HSE06 predicts that the Ca2FN(001) surface (No. 227) (12.3 Å thick) has an EA of 1.27 eV.